Relaxed structures from a DFT study of the Sb vacancy at the Al core of the 30° Shockley partial in AlSb (F-43m)

They can include metastable forms and reference structures, such as a clean host or a free molecule. Learned potentials proposed many of the starting structures, and made any amorphous part.

The defect in the dipole's cell (Al288Sb287, charge -2, net moment 1 μB), relaxed in r2SCAN:
575
Lattice="23.3494 -21.4254 1.0394 22.1577 21.4254 -0.9375 0 0 17.4789" pbc="T T T"
Sb 13.603 10.267 -0.379
Al 31.293 11.127 -0.332
Sb 18.73 6.682 -0.204
Sb 26.31 6.659 -0.186
Al 28.829 7.535 -0.246
Al 21.261 7.56 -0.175
Sb 21.227 10.234 -0.18
Sb 28.79 10.211 -0.243
Al 16.146 11.147 -0.243
Al 23.753 11.117 -0.182
Sb 16.167 13.824 -0.204
Al 26.269 14.681 -0.175
Al 18.803 4.011 -0.14
Sb 23.751 13.793 -0.137
Al 18.704 14.7 -0.135
Sb 26.296 17.358 -0.089
Al 16.573 0.457 0.046
Sb 18.775 17.376 -0.039
Al 21.311 18.277 -0.025
Sb 14.117 -0.489 0.137
Al 14.14 -3.172 0.299
Al 29.268 -3.132 0.252
Sb 31.907 -7.545 0.429
Al 11.682 -6.874 0.501
Sb 11.71 -4.242 0.51
Al 34.356 -3.694 0.503
Sb 9.133 -7.64 0.643
Al 34.361 -6.375 0.661
Al 6.639 -3.154 0.776
Sb 6.695 -0.459 0.936
Al 36.841 -3.064 1.103
Al 4.245 0.485 1.051
Sb 44.889 -0.465 1.177
Al 42.382 0.438 1.249
Sb 4.606 3.142 1.324
Sb 37.237 -0.398 1.419
Al 7.173 4.02 1.398
Sb 7.238 6.698 1.497
Al 37.558 4.038 1.614
Sb 37.608 6.71 1.654
Al 9.789 7.57 1.707
Sb 12.438 3.077 1.829
Sb 35.056 3.185 1.776
Al 32.585 7.6 1.796
Sb 32.565 10.265 1.828
Al 12.346 11.208 1.784
Sb 32.814 -0.824 1.939
Sb 14.908 6.688 1.876
Sb 30.096 6.652 1.929
Sb 10.435 -0.671 1.999
Sb 27.657 3.091 2.049
Al 14.967 4.012 1.955
Al 30.174 3.966 1.982
Sb 22.526 6.666 2.017
Al 25.049 7.547 2.001
Al 17.446 7.574 1.967
Sb 17.424 10.249 1.952
Sb 25.011 10.222 1.998
Al 19.957 11.131 2.003
Al 27.531 11.101 1.95
Sb 19.971 13.807 2.049
Sb 27.518 13.776 1.991
Al 27.832 0.411 2.143
Sb 20.076 3.111 2.067
Al 22.603 3.992 2.073
Al 22.497 14.695 2.06
Al 25.075 18.277 2.123
Sb 25.308 -0.467 2.201
Al 20.241 0.442 2.238
Sb 22.553 17.372 2.153
Sb 17.73 -0.452 2.291
Al 12.819 0.45 2.253
Sb 20.394 -18.302 2.401
Al 22.912 -17.392 2.364
Sb 22.992 -14.714 2.444
Al 22.991 -6.692 2.445
Sb 22.929 -4.018 2.369
Sb 30.766 -3.891 2.355
Al 17.877 -3.126 2.402
Al 25.46 -3.14 2.367
Al 17.958 -13.822 2.508
Al 25.52 -13.813 2.454
Sb 17.97 -11.147 2.534
Sb 25.556 -11.134 2.482
Al 20.487 -10.256 2.485
Al 28.092 -10.227 2.53
Sb 20.468 -7.581 2.464
Sb 28.106 -7.545 2.495
Sb 15.374 -4.035 2.5
Al 15.417 -6.712 2.55
Al 30.644 -6.575 2.563
Al 10.396 -3.287 2.621
Al 35.002 0.609 2.561
Sb 33.169 -11.163 2.696
Al 12.931 -10.3 2.674
Sb 12.918 -7.634 2.711
Sb 35.699 -7.538 2.777
Al 7.87 -6.764 2.842
Sb 7.882 -4.097 2.909
Al 38.242 -6.682 3.013
Al 8.16 0.459 3.005
Sb 38.34 -4.011 3.145
Al 40.88 -3.155 3.209
Sb 3.077 -0.464 3.243
Al 0.581 0.454 3.31
Sb 41.151 -0.48 3.423
Al 38.651 0.398 3.552
Sb 8.498 3.085 3.565
Sb 38.801 3.101 3.761
Al 11.075 3.921 3.946
Sb 11.073 6.623 3.922
Al 36.357 7.586 3.856
Al 33.859 4.122 3.964
Sb 33.825 6.774 3.978
Al 13.61 7.563 4.042
Sb 13.61 10.251 3.993
Al 31.306 11.126 4.033
Al 31.615 0.209 4.146
Sb 31.454 2.968 4.102
Al 28.838 7.545 4.116
Sb 28.796 10.222 4.124
Al 16.148 11.144 4.131
Sb 16.253 3.114 4.181
Al 18.791 4.001 4.234
Al 26.395 3.981 4.226
Sb 18.721 6.675 4.166
Sb 26.32 6.659 4.18
Al 21.253 7.558 4.196
Sb 21.226 10.234 4.188
Al 23.752 11.121 4.188
Sb 16.168 13.822 4.167
Sb 23.761 13.8 4.231
Al 18.705 14.697 4.242
Al 26.283 14.69 4.193
Sb 23.877 3.1 4.264
Sb 26.337 17.372 4.277
Sb 21.539 -0.458 4.409
Sb 29.053 -0.494 4.354
Al 16.406 0.45 4.443
Al 24.05 0.427 4.377
Sb 18.782 17.372 4.353
Al 21.308 18.274 4.36
Sb 24.161 -18.291 4.543
Al 29.353 -3.161 4.499
Al 21.663 -3.131 4.544
Al 19.139 -17.403 4.604
Al 26.696 -17.381 4.556
Sb 26.782 -14.704 4.642
Al 21.727 -13.823 4.636
Sb 24.265 -7.578 4.637
Sb 19.149 -4.023 4.583
Sb 26.782 -4.022 4.553
Sb 34.552 -3.9 4.644
Sb 13.875 -0.47 4.563
Sb 19.211 -14.722 4.676
Al 29.322 -13.805 4.71
Sb 21.751 -11.146 4.666
Sb 29.371 -11.124 4.726
Al 16.712 -10.267 4.73
Al 24.277 -10.252 4.661
Sb 16.693 -7.594 4.719
Al 19.206 -6.697 4.651
Al 26.8 -6.691 4.657
Al 14.094 -3.142 4.673
Sb 14.208 -11.178 4.825
Al 31.91 -10.2 4.846
Sb 31.961 -7.511 4.772
Al 11.621 -6.703 4.878
Sb 11.586 -4.003 4.894
Sb 9.126 -7.628 5.012
Al 34.518 -6.541 4.957
Al 6.703 -3.159 5.141
Sb 6.973 -0.475 5.246
Al 35.077 0.661 5.198
Al 37.03 -3.191 5.356
Al 4.441 0.454 5.382
Sb 44.823 -0.466 5.575
Sb 37.399 -0.517 5.728
Al 42.32 0.44 5.656
Sb 4.636 3.128 5.683
Al 7.191 4.01 5.746
Sb 7.248 6.692 5.853
Al 37.591 4.067 5.956
Sb 37.62 6.732 6.025
Sb 35.109 3.193 6.099
Al 9.794 7.567 6.067
Sb 12.396 3.05 6.223
Al 32.581 7.598 6.188
Sb 32.563 10.263 6.206
Al 12.354 11.173 6.164
Al 30.183 3.925 6.271
Al 14.944 3.984 6.337
Sb 30.1 6.622 6.274
Sb 14.896 6.665 6.257
Al 17.437 7.559 6.34
Sb 17.424 10.236 6.323
Al 27.528 11.099 6.318
Sb 32.942 -0.474 6.41
Sb 20.081 3.112 6.433
Sb 27.658 3.082 6.408
Al 22.606 3.993 6.439
Sb 22.526 6.667 6.384
Al 25.05 7.546 6.364
Sb 25.008 10.221 6.367
Al 19.958 11.122 6.375
Sb 19.978 13.798 6.419
Sb 27.511 13.772 6.366
Al 22.503 14.692 6.428
Al 27.808 0.405 6.528
Sb 22.569 17.37 6.522
Al 25.089 18.281 6.483
Sb 17.757 -0.457 6.591
Sb 25.292 -0.472 6.583
Al 20.26 0.442 6.567
Al 22.901 -17.393 6.738
Sb 22.945 -4.018 6.736
Al 25.481 -3.143 6.717
Sb 20.381 -18.302 6.777
Sb 22.985 -14.715 6.815
Al 25.511 -13.812 6.825
Sb 20.469 -7.577 6.84
Al 22.993 -6.691 6.815
Sb 15.375 -4.043 6.839
Sb 30.638 -3.987 6.782
Al 17.876 -3.13 6.754
Al 33.232 -3.131 6.79
Al 12.662 0.431 6.807
Al 17.97 -13.812 6.875
Sb 17.975 -11.139 6.908
Sb 25.55 -11.137 6.85
Al 20.492 -10.251 6.856
Al 28.087 -10.241 6.898
Sb 28.096 -7.566 6.859
Al 15.421 -6.718 6.904
Al 30.642 -6.661 6.924
Al 12.93 -10.307 7.007
Sb 12.92 -7.642 7.004
Sb 33.169 -11.166 7.058
Sb 35.729 -7.574 7.167
Al 7.863 -6.774 7.221
Al 10.368 -3.282 7.196
Sb 7.858 -4.111 7.317
Al 38.266 -6.705 7.406
Sb 38.345 -4.029 7.543
Sb 3.125 -0.457 7.538
Al 40.88 -3.144 7.595
Al 0.624 0.454 7.629
Al 7.998 0.487 7.562
Sb 10.366 -0.664 7.813
Sb 41.043 -0.459 7.833
Al 38.52 0.458 7.955
Sb 8.459 3.116 7.957
Sb 38.777 3.136 8.136
Al 36.356 7.604 8.225
Al 11.052 3.936 8.329
Al 33.872 4.025 8.315
Sb 11.062 6.633 8.296
Sb 33.851 6.705 8.339
Al 13.605 7.559 8.419
Sb 13.612 10.246 8.377
Al 31.293 11.123 8.4
Sb 31.397 3.098 8.496
Sb 18.728 6.683 8.539
Sb 26.313 6.653 8.545
Al 28.835 7.521 8.466
Sb 28.792 10.201 8.483
Al 16.154 11.128 8.505
Al 31.621 0.427 8.553
Sb 16.274 3.116 8.552
Sb 23.876 3.096 8.63
Al 18.801 4.011 8.601
Al 26.397 3.978 8.59
Al 21.259 7.56 8.566
Sb 21.226 10.235 8.563
Al 23.751 11.117 8.559
Sb 16.186 13.804 8.55
Sb 23.749 13.794 8.607
Al 18.719 14.694 8.612
Al 26.268 14.681 8.566
Sb 29.102 -0.468 8.712
Al 24.011 0.422 8.749
Sb 18.796 17.37 8.721
Sb 26.295 17.359 8.657
Al 21.327 18.276 8.729
Sb 21.493 -0.458 8.783
Al 16.571 0.459 8.786
Sb 24.172 -18.293 8.904
Al 26.707 -17.387 8.913
Sb 19.134 -4.017 8.949
Sb 26.762 -4.017 8.929
Al 21.653 -3.13 8.903
Al 29.31 -3.137 8.933
Sb 14.115 -0.489 8.876
Al 19.134 -17.404 8.98
Sb 19.208 -14.723 9.048
Sb 26.784 -14.711 9.003
Al 21.725 -13.825 9.008
Sb 21.753 -11.147 9.036
Al 24.279 -10.253 9.032
Sb 24.27 -7.578 9.006
Al 19.194 -6.692 9.021
Al 26.805 -6.691 9.026
Al 14.138 -3.172 9.038
Al 29.326 -13.826 9.074
Sb 29.363 -11.143 9.095
Al 16.703 -10.261 9.1
Sb 16.677 -7.587 9.091
Sb 14.187 -11.147 9.196
Al 31.905 -10.241 9.221
Sb 31.918 -7.552 9.158
Al 11.681 -6.875 9.238
Sb 11.708 -4.243 9.247
Sb 34.47 -3.917 9.173
Al 34.46 -6.613 9.302
Sb 9.133 -7.644 9.379
Al 6.638 -3.154 9.519
Al 37.023 -3.092 9.697
Sb 6.696 -0.459 9.678
Al 4.246 0.484 9.793
Sb 44.89 -0.465 9.917
Al 42.382 0.438 9.984
Sb 37.199 -0.422 10.122
Sb 4.606 3.142 10.065
Al 7.173 4.018 10.138
Sb 7.236 6.696 10.238
Al 37.573 4.065 10.354
Sb 37.615 6.731 10.393
Al 9.788 7.563 10.448
Sb 35.068 3.241 10.528
Al 32.587 7.602 10.528
Al 12.342 11.189 10.533
Sb 12.438 3.077 10.57
Sb 14.906 6.69 10.632
Sb 32.566 10.267 10.563
Sb 10.436 -0.672 10.74
Al 14.966 4.012 10.702
Al 30.16 3.989 10.697
Sb 30.092 6.667 10.654
Al 25.053 7.545 10.734
Al 17.446 7.571 10.714
Sb 17.424 10.246 10.706
Sb 25.014 10.219 10.735
Al 27.535 11.095 10.681
Sb 27.521 13.771 10.727
Sb 32.74 -0.466 10.819
Sb 20.079 3.11 10.804
Sb 27.652 3.095 10.781
Al 22.606 3.99 10.807
Sb 22.529 6.664 10.754
Al 19.958 11.129 10.75
Sb 19.969 13.805 10.804
Al 22.496 14.694 10.806
Sb 25.296 -0.466 10.934
Al 27.812 0.419 10.883
Sb 22.551 17.371 10.911
Al 25.074 18.276 10.872
Sb 17.732 -0.452 11.028
Al 20.243 0.441 10.972
Al 12.819 0.45 10.994
Sb 20.394 -18.304 11.141
Al 22.911 -17.396 11.104
Sb 22.927 -4.019 11.097
Al 17.878 -3.126 11.136
Al 25.454 -3.138 11.088
Sb 22.988 -14.719 11.183
Al 17.966 -13.814 11.246
Al 25.515 -13.823 11.193
Sb 25.546 -11.146 11.221
Al 20.49 -10.253 11.222
Sb 20.468 -7.579 11.201
Sb 28.076 -7.578 11.234
Al 22.991 -6.692 11.18
Sb 15.375 -4.034 11.236
Sb 30.568 -4.007 11.192
Sb 17.973 -11.141 11.272
Al 28.081 -10.253 11.269
Al 15.418 -6.711 11.288
Al 30.616 -6.681 11.32
Al 33.107 -3.086 11.298
Sb 33.163 -11.169 11.44
Al 12.932 -10.297 11.412
Sb 12.918 -7.631 11.449
Al 10.398 -3.288 11.361
Al 35.05 0.701 11.354
Sb 35.704 -7.544 11.54
Al 7.871 -6.766 11.58
Sb 7.885 -4.099 11.649
Al 8.161 0.459 11.747
Al 38.256 -6.7 11.76
Sb 38.302 -4.024 11.879
Al 40.864 -3.155 11.948
Sb 3.075 -0.464 11.985
Al 0.578 0.452 12.051
Sb 41.141 -0.481 12.155
Al 38.636 0.384 12.266
Sb 8.499 3.086 12.306
Sb 38.794 3.091 12.493
Al 36.362 7.601 12.597
Al 11.077 3.922 12.688
Al 33.863 4.163 12.722
Sb 11.072 6.625 12.665
Sb 33.825 6.807 12.723
Al 13.602 7.582 12.792
Sb 13.592 10.281 12.76
Al 31.308 11.127 12.77
Sb 16.256 3.112 12.923
Sb 31.412 3.111 12.874
Sb 18.726 6.672 12.909
Sb 26.32 6.662 12.917
Al 21.258 7.555 12.936
Al 28.836 7.551 12.851
Sb 21.231 10.231 12.93
Sb 28.797 10.227 12.859
Al 23.757 11.117 12.927
Al 16.139 11.151 12.878
Sb 16.145 13.831 12.934
Al 26.287 14.685 12.932
Al 31.501 0.416 13.011
Sb 23.876 3.101 13.001
Al 18.795 3.998 12.974
Al 26.392 3.986 12.965
Sb 23.765 13.796 12.973
Al 18.688 14.701 12.99
Sb 26.342 17.368 13.019
Sb 21.536 -0.458 13.146
Sb 29.003 -0.466 13.112
Al 24.045 0.429 13.118
Sb 18.734 17.377 13.111
Al 21.277 18.274 13.106
Al 16.409 0.448 13.183
Sb 24.159 -18.294 13.284
Al 19.135 -17.41 13.343
Al 26.695 -17.385 13.297
Sb 19.147 -4.022 13.318
Sb 26.713 -4.025 13.3
Al 21.66 -3.13 13.276
Al 29.243 -3.132 13.337
Sb 13.878 -0.47 13.303
Sb 19.208 -14.727 13.415
Sb 26.777 -14.709 13.383
Al 21.724 -13.828 13.376
Sb 21.746 -11.15 13.405
Al 24.271 -10.257 13.402
Sb 24.255 -7.583 13.376
Al 19.208 -6.695 13.389
Al 26.787 -6.697 13.405
Al 14.098 -3.141 13.412
Al 29.317 -13.814 13.453
Sb 29.358 -11.134 13.471
Al 16.716 -10.261 13.469
Sb 16.695 -7.59 13.457
Sb 31.912 -7.54 13.542
Sb 14.211 -11.166 13.565
Al 31.899 -10.229 13.599
Al 11.623 -6.702 13.617
Sb 11.59 -4.003 13.633
Sb 34.427 -3.875 13.608
Sb 9.128 -7.627 13.75
Al 34.446 -6.576 13.695
Al 6.707 -3.16 13.881
Sb 6.972 -0.475 13.986
Al 35.082 0.694 13.971
Al 37.021 -3.118 14.074
Al 4.441 0.454 14.122
Sb 44.812 -0.467 14.313
Al 42.308 0.437 14.397
Sb 4.636 3.128 14.424
Sb 37.407 -0.479 14.477
Al 7.192 4.012 14.487
Sb 7.247 6.694 14.596
Al 37.594 4.071 14.694
Sb 37.623 6.736 14.763
Al 9.794 7.571 14.811
Sb 35.106 3.224 14.853
Al 32.578 7.615 14.936
Sb 32.563 10.277 14.949
Al 12.321 11.254 14.918
Sb 12.398 3.051 14.962
Sb 14.896 6.669 14.994
Sb 30.087 6.67 15.033
Sb 32.896 -0.379 15.143
Al 14.945 3.986 15.075
Al 30.151 3.99 15.057
Sb 22.53 6.665 15.124
Al 25.053 7.545 15.106
Al 17.438 7.563 15.078
Sb 17.422 10.24 15.063
Sb 25.012 10.219 15.106
Al 19.957 11.124 15.112
Al 27.532 11.097 15.06
Sb 27.515 13.77 15.106
Sb 20.084 3.11 15.173
Sb 27.642 3.1 15.156
Al 22.609 3.991 15.181
Sb 19.974 13.8 15.157
Al 22.501 14.692 15.165
Al 25.084 18.281 15.218
Sb 17.76 -0.459 15.331
Sb 25.273 -0.465 15.331
Al 20.263 0.44 15.309
Al 27.782 0.425 15.302
Sb 22.562 17.369 15.255
Sb 20.376 -18.305 15.516
Al 22.897 -17.395 15.478
Sb 22.917 -4.02 15.478
Sb 30.549 -3.965 15.545
Al 17.88 -3.131 15.494
Al 25.44 -3.136 15.473
Al 12.664 0.431 15.546
Sb 22.981 -14.718 15.555
Al 17.972 -13.81 15.614
Al 25.507 -13.814 15.566
Sb 17.975 -11.138 15.647
Sb 25.544 -11.139 15.591
Al 20.491 -10.252 15.597
Al 28.078 -10.241 15.644
Sb 20.467 -7.578 15.58
Sb 28.08 -7.565 15.605
Al 15.424 -6.716 15.644
Al 22.99 -6.692 15.559
Sb 15.378 -4.041 15.579
Al 12.932 -10.302 15.749
Sb 12.922 -7.638 15.745
Al 30.615 -6.641 15.701
Sb 33.163 -11.16 15.811
Al 33.078 -2.999 15.782
Al 10.372 -3.282 15.936
Sb 35.64 -7.463 15.976
Al 7.866 -6.775 15.961
Sb 7.863 -4.112 16.056
Al 38.208 -6.664 16.151
Sb 38.197 -3.993 16.335
Al 40.781 -3.146 16.344
Sb 3.12 -0.458 16.276
Al 8 0.488 16.301
Al 0.617 0.452 16.367
Sb 10.367 -0.663 16.551
Sb 41.043 -0.466 16.577
Al 38.533 0.46 16.726
Sb 8.46 3.117 16.696
Sb 38.778 3.139 16.872
Sb 11.063 6.636 17.035
Al 36.358 7.603 16.968
Al 11.054 3.938 17.068
Al 33.863 4.042 17.071
Sb 33.85 6.717 17.083
Al 13.602 7.576 17.148
Sb 31.389 3.116 17.245
Sb 16.276 3.114 17.287
Al 26.392 3.984 17.345
Sb 29.113 -0.455 17.448
Al 31.654 0.446 17.37
Sb 23.873 3.097 17.378
Sb 21.489 -0.457 17.53
Al 24.007 0.423 17.504
Sb 24.169 -18.294 17.643
Al 19.133 -17.402 17.72
Al 26.704 -17.388 17.652
Sb 26.78 -14.712 17.742
Al 21.725 -13.824 17.75
Sb 24.268 -7.577 17.749
Sb 19.131 -4.018 17.694
Sb 26.727 -4.009 17.671
Al 21.648 -3.129 17.655
Sb 19.207 -14.721 17.788
Al 29.321 -13.825 17.816
Sb 21.752 -11.147 17.777
Sb 29.356 -11.144 17.837
Al 16.703 -10.261 17.84
Al 24.277 -10.251 17.775
Sb 16.677 -7.587 17.832
Al 19.194 -6.693 17.763
Al 26.8 -6.68 17.778
Sb 14.188 -11.148 17.936
Al 31.89 -10.226 17.968
